film of a-Al0.8Sm0.2O1.5 on GaN by r2SCAN meta-GGA (remark: a learned potential made the glass) => insulator density 4.038 g/cm³, insulator's optical permittivity 2.965
ZrNb(PO4)3 (space group No. 161), at 300 K by r2SCAN meta-GGA => four phonon percent of heat carrying phonons scattering 17, tunnelling percent of conductivity 41
Pt2Cu9Au (space group P4/mmm), 197Au Mössbauer spectrum by r2SCAN meta-GGA => quadrupole splitting (Au) -0.04 mm/s, field gradient Vzz (Au) -0.42 ×10²¹ V/m², field gradient's asymmetry (Au) 0.00
CuMnIrO6 (space group P-1), 193Ir Mössbauer spectrum by r2SCAN meta-GGA => quadrupole splitting (Ir) 1.59 mm/s, field gradient Vzz (Ir) 9.95 ×10²¹ V/m², field gradient's asymmetry (Ir) 0.48
Fm-3m Co(111) on Fm-3m VH2(111) by r2SCAN+rVV10 => work of separation 2.98 J/m²
gallium aluminum oxide (GaAl3O6) (space group No. 148), N replacing O, site 18f at 0.01 0.71 0.37, in the growth that favours it most by r2SCAN with HSE06 band edges (remark: further charges may be stable) => formation energy with Fermi level at valence band top (charge +2) 0.52 eV
holmium rhenium oxide (Ho3ReO7) (space group No. 20) by r2SCAN meta-GGA => mean field temperature without 4f moments 117 K, Curie Weiss temperature without 4f moments -91 K, fastest magnon speed 18 km/s
intermetallic VCrNiPt (space group No. 47) by r2SCAN + spin-orbit coupling => orbital moments (spins along c, Ni) -0.008 μB, orbital moments (spins along c, Pt) 0.018 μB
intermetallic Co5Ni4Ir (space group No. 1), 193Ir Mössbauer spectrum by r2SCAN meta-GGA => quadrupole splitting (Ir) -0.77 mm/s, field gradient Vzz (Ir) -4.84 ×10²¹ V/m², field gradient's asymmetry (Ir) 0.48
potassium chromium neptunium sulfide (K3Cr2NpS6) (space group No. 12) by r2SCAN meta-GGA => calculated band gap 0.57 eV
intermetallic Fe2Pd6Al (space group No. 69) by r2SCAN + spin-orbit coupling => orbital moments (spins along c, Fe) 0.035 μB, orbital moments (spins along a, Fe) 0.034 μB
intermetallic Ni9Al2Sn (space group No. 123) by r2SCAN + spin-orbit coupling => magnetic anisotropy constant -0.13 MJ/m³, magnetic anisotropy energy -0.014 meV per magnetic atom
Mn2Fe4Ge2C (space group Fmmm) by r2SCAN + spin-orbit coupling => orbital moments (spins along a, Mn) 0.021 μB, orbital moments (spins along a, C) -0.006 μB, orbital moments (spins along b, Mn) 0.012 μB
LaSiP3 (space group P21/c) by HSE06 + spin-orbit coupling => undoped carriers of each sign (600 K) 5.1e+14 per cm³
manganese indium osmium oxide (MnIn2OsO8) (space group No. 65) by r2SCAN+U => field gradient Vzz (Os) 23.1 ×10²¹ V/m², field gradient's asymmetry (Os) 0.64, quadrupole coupling size (Os) 481 MHz, highest NQR line (Os) 256 MHz
NpO2(IO3) (space group No. 33) by r2SCAN shifted to the HSE06 gap => onset of direct absorption at 10 per μm 6.18 eV
chalcopyrite BeSnAs2 (space group No. 122), native As interstitial by HSE06 hybrid DFT => transition level above valence band (+1/0) 0.27 eV, transition level below conduction band (+1/0) 1.07 eV, transition level above valence band (0/-1) 0.71 eV, transition level below conduction band (0/-1) 0.63 eV
Al2(CN2)3 (space group No. 167), Ti replacing Al, in equilibrium with the phases into which the crystal would decompose by r2SCAN with HSE06 band edges => formation energy with Fermi level at valence band top (charge 0) 0.89 eV
intermetallic Ba2MgPd (space group No. 160) by r2SCAN+rVV10 => states at Fermi level 0.46 per eV per atom, unenhanced Sommerfeld coefficient 4.28 mJ/(mol K²)
yttrium scandium nitride (Y5ScN6) (space group No. 12), O replacing N, site 8j at 0.24 0.34 0.75, in the growth that favours it most by r2SCAN with HSE06 band edges (remark: further charges may be stable; Its formation energy is below zero at every Fermi level, so either the crystal takes up this defect in bulk, or a competing phase that would limit it isn't listed) => formation energy with Fermi level at valence band top (charge 0) -0.66 eV
orthorhombic HfSi2(010)/body-centered tetragonal In(001) junction by r2SCAN+rVV10 (remark: the work of separation and contact potential missed their lab checks) => work of separation 1.87 J/m², contact potential 0.32 eV
cubic GaN(111)A/hexagonal WS2(0001) junction by r2SCAN+rVV10 => work of separation 0.66 J/m², shortest distance across 2.65 Å, interface dipole -0.32 eV
MgZn4Se5 (space group P3m1), holes by r2SCAN + spin-orbit coupling => Seebeck coefficient at 900 K (doping 1e+18 per cm³) 648 μV/K, Seebeck coefficient at 900 K (doping 1e+19 per cm³) 451 μV/K, Seebeck coefficient at 900 K (doping 1e+20 per cm³) 264 μV/K, Seebeck coefficient at 900 K (doping 1e+21 per cm³) 121 μV/K
intermetallic MnCu4Sn (space group No. 216) by r2SCAN + spin-orbit coupling => orbital moments (spins along [1 −1 1], Mn) 0.010 μB, orbital moments (spins along [110], Mn) 0.010 μB